DFT results

α-GaN, Ga self-interstitial (Ga_i), net charge +1 e / r²SCAN (remark: such values missed their lab check, which had only other elements) / Ga 2p initial-state CLS (binding-energy scale, perfect-crystal reference) of one atom at a distance of 0.0 Å from the defect centre 1.07 eV / Ga 2p initial-state CLS (binding-energy scale, perfect-crystal reference) of one atom at a distance of 2.3 Å from the defect centre 0.63 eV / initial-state Ga 2p BE shift vs. the perfect crystal (avg. of 2 atoms, 2.4 Å from defect center) 0.90 eV / initial-state Ga 2p BE shift vs. the perfect crystal (avg. of 2 atoms, 2.6 Å from defect center) 0.68 eV / Ga 2p initial-state CLS (binding-energy scale, perfect-crystal reference) of one atom at a distance of 2.7 Å from the defect centre 0.81 eV / Ga 2p initial-state CLS (binding-energy scale, perfect-crystal reference) of one atom at a distance of 3.5 Å from the defect centre 0.27 eV
amorphous SiO2 with 4.1 OH per nm², tricarbonyl(trimethylenemethane)ruthenium adsorbed on a full inhibitor layer of methanesulfonic acid (bound by MeSO3H + OH* → CH3SO3* + H2O; 3.4 per nm²), less one molecule per cell,, 1.45 nm² cell, gas at 10 Pa / transition-state theory on rev-vdW-DF2//r²SCAN+rVV10 (remark: not checked against measurements; one patch of a glass that a learned potential made; the slab has a lower form; with estimated vibrations) / log10 θ_mol,eq (fractional, non-reactive) at 250 °C -7.2
F-43m InAs host with boron incorporated at 3.12% of the indium lattice positions (5.6×10²⁰ cm⁻³), non-SOC calculation, ordered array of charge-neutral dopants, undoped r2SCAN+rVV10 cell parameters / LAK on r²SCAN geometries (remark: not checked against measurements) / calculated E_C − E_V of the undoped host 0.588 eV / calculated doped-supercell band gap (filled to empty bands, sampled k-points) 0.444 eV
ZnEt2 adsorbed on bare rutile TiO2(110), coverage 0.87 per nm², intact / r²SCAN+rVV10 (remark: at best metastable, as a reacted form is lower in r2SCAN+rVV10) / shortest bond from adsorbate Zn to surface O 2.26 angstrom / largest change in Zn–C bond distance upon adsorption 0.042 angstrom / largest change in C–H bond distance upon adsorption 0.013 angstrom